With mBEEF, we obtain for the (110) surface of MgZrPd₂ (space group Fm-3m, #225) (film 11.4 angstroms in thickness) a surface energy per unit area of 1.4 J m⁻². Calculations on Ta₂Pt₂Se₅Te₃ (space group P3m1, #156) with r²SCAN+D3(BJ)-ATM yield a mean density of states in a window of roughly ±0.4 eV centred on E_F of 0.393 states/eV per atom. Calculations on W₂MoVTe₈ (space group P3m1, #156) with PBEsol+DMFT yield a largest long-lived d-shell local moment in the paramagnetic state of 0.772 μB and a max. instantaneous d moment of 2.009 μB. Calculations on a (010)-oriented slab of AuAsTe (roughly 8 angstroms thick, using the ordered phase's crystallographic axes, outermost arsenic atoms replaced by bismuth) with PBEsol yield a work function φ of 4.3 eV. Calculations on Y₄AgZn (space group P4/mmm, #123) with PBEsol (remark: without LO-TO splitting) yield a highest Γ-point phonon frequency of 145 cm⁻¹. With rVV10, we obtain for an ultrathin sheet of ZrTi₂Sn₂S₁₀ (space group C2/m, #12) (1-layer) a m_h* (harmonic average over directions) of 0.419 m_0. Calculations on a S atom occupying an O lattice site in Ba₂IrZnO₆ (space group Fm-3m, #225) (4.17% S doping) with r2SCAN (remark: not the ground state) yield a unit cell dimension a of 8.182 angstrom, an average bond length at the dopant site (2 nearest neighbors) of 2.244 angstrom and a per-atom volume change ΔV/V_0 of 3.202 %. With HISS, we obtain for the (100) surface of Ag₂InGaTe₄ (space group I-42m, #121) (film 9.4 angstroms in thickness) a VBM depth below vacuum of 5.3 eV. With rMS-RPBEl, we obtain for SrLa₂Cu₃Ag₃ (space group P-62m, #189) a mean density of states in a window of roughly ±0.4 eV centred on E_F of 0.612 states/eV per atom. With vdW-DF, we obtain for the (100) surface of Ba₂InO₃Cl (space group P4/nmm, #129) (film 6.3 angstroms in thickness) an electron affinity χ of 2.8 eV. Calculations on a (110) film of MgAg2Cu (about 11 Å thick, with Li for the outermost Ag) with HSE06 yield a work function φ of 3.7 eV. With r²SCAN+SOC, we obtain for the (11-20) surface of BaCu₂In (space group R-3m, #166) (film 6.7 angstroms in thickness) a mean density of states in a window of roughly ±0.2 eV centred on E_F of 0.775 states/eV per atom. Calculations on HfMoN2 (space group Pnma) with optPBE-vdW yield a mean density of states in a window of roughly ±0.4 eV centred on E_F of 0.276 states/eV per atom. Calculations on the (11-20) surface of RbScGeBr6 (space group P312) (14.0 Å film) with HSE06 yield a VBM depth below vacuum of 7.0 eV. Calculations on a Cl atom occupying a S lattice site in Cu₂ZnSiS₂Te₂ (space group Fmm2, #42) (1 of 8 replaced) with HSE06 yield a calculated maximum gap around the Fermi energy of 0.676 eV, a calculated highest occupied to lowest unoccupied eigenvalue gap of 0.676 eV, a cell spin magnetic moment of 1 μB and a maximum local spin moment of 0.227 μB. Calculations on the (0001) surface of V2WMo2 (space group R-3m) (17.7 Å film) with r2SCAN yield a work function φ of 3.9 eV.